Computed values

With r²SCAN, we obtain for monoclinic In5Ti2Hf5 (C2/m) a mean Bader charge (Hf) of 0.60 e, a mean Bader charge (Ti) of 0.78 e and a mean Bader charge (In) of -0.86 e.
Calculations on triclinic C16H17NO3S (P-1) with r2SCAN+rVV10 yield a mean Bader charge (C) of 0.23 e, a mean Bader charge (H) of 0.08 e, a mean Bader charge (O) of -1.19 e, a mean Bader charge (N) of -1.34 e and a mean Bader charge (S) of 0.00 e.
Calculations on hexagonal Co3Na5F12 (P-62m) with r2SCAN+U yield a mean Bader charge (Na) of 0.91 e, a mean Bader charge (Co) of 1.69 e and a mean Bader charge (F) of -0.80 e.
Calculations on tetragonal In3AgP2Se2 (P-4m2) with r2SCAN+rVV10 yield a mean Bader charge (Ag) of 0.33 e, a mean Bader charge (In) of 1.02 e, a mean Bader charge (P) of -0.95 e and a mean Bader charge (Se) of -0.75 e.
With r²SCAN, we obtain for orthorhombic ZnIrBa2 (Amm2) a mean Bader charge (Ba) of 1.09 e, a mean Bader charge (Ir) of -1.71 e and a mean Bader charge (Zn) of -0.47 e.
With r2SCAN+U, we obtain for Mn2TiSnO6 (R3) a mean Bader charge (Mn) of 1.53 e, a mean Bader charge (Ti) of 2.40 e, a mean Bader charge (Sn) of 2.56 e and a mean Bader charge (O) of -1.34 e.
Calculations on tetragonal Sn6Ir4Mg (I-42m) with r²SCAN yield a mean Bader charge (Mg) of 1.60 e, a mean Bader charge (Ir) of -1.31 e and a mean Bader charge (Sn) of 0.61 e.
Calculations on tetragonal KH4F5 (I4_1/a) with r²SCAN yield a mean Bader charge (K) of 0.92 e, a mean Bader charge (H) of 0.75 e and a mean Bader charge (F) of -0.78 e.
With r²SCAN, we obtain for Y4Ru3Ag (P4/mmm) a mean Bader charge (Y) of 1.52 e, a mean Bader charge (Ru) of -1.67 e and a mean Bader charge (Ag) of -1.09 e.
With r2SCAN+rVV10, we obtain for tetragonal Bi4Ag3ScBa2 (P-4m2) a mean Bader charge (Ba) of 1.29 e, a mean Bader charge (Sc) of 1.41 e, a mean Bader charge (Ag) of -0.34 e and a mean Bader charge (Bi) of -0.74 e.
Calculations on monoclinic Cd2Rb2TeO6 (C2/m) with r²SCAN yield a mean Bader charge (Rb) of 0.86 e, a mean Bader charge (Cd) of 1.29 e, a mean Bader charge (Te) of 3.32 e and a mean Bader charge (O) of -1.27 e.
Calculations on orthorhombic Ir5Sr2Si4 (Fmmm) with r²SCAN yield a mean Bader charge (Sr) of 1.43 e, a mean Bader charge (Ir) of -1.45 e and a mean Bader charge (Si) of 1.10 e.